DFT results

At the DFT-LDA level, In2GaN3 [#156] (+1.5% shear, axes [1-100] and [0001]) shows a mean nearest-neighbour (NN) spacing of 2.027 Å, a shortest In–neighbor distance in the first coordination shell of 2.099 Å and a maximum first-shell In–neighbour separation r_max of 2.157 Å.

According to GGA-PBEsol, HfZrO4 [#4] (ε_biax = +3% in the (010) plane, all other strains zero) has a mean nearest-neighbour (NN) spacing of 2.076 Å, a shortest Zr–neighbor distance in the first coordination shell of 2.066 Å and a maximum first-shell Zr–neighbour separation r_max of 2.397 Å.

At the GGA-PBEsol level, an atomically thin sheet of SnBrI (in the PbBrI lattice) shows a mean nearest-neighbour (NN) spacing of 3.052 Å, a vertical distance between the top and bottom atoms of 3.391 Å and an average nearest-neighbor distance at the 6-coordinate Sn site of 3.082 Å.

At the GGA-PBE level, La2Au4AgAl [#166] (in the La2Au4AgPb lattice) shows a mean nearest-neighbour (NN) spacing of 3.045 Å and an average nearest-neighbor distance at the 14-coordinate Al site of 3.325 Å.